CsSn2Br5 (I4/mcm), ion: Br, by: vacancy, directions: 1 by r²SCAN+rVV10 (on a learned potential's structures, which DFT didn't relax again where its forces were small, with any size correction from that potential's own relaxations) → migration barrier for vacancy-mediated Br diffusion 0.39 eV